Calculated properties

Q: What does SCAN give for anatase-type SnO$_{2}$?
A: The E − E(Cc) is -426.6 meV/atom.